crystal, functional, interface separation energy [J/m²], shortest interfacial contact distance [Å], interface dipole [eV]
Al5C3N(0001)/ZnTiO3(0001) stack, r2SCAN+rVV10, 1.11, 1.98, -0.266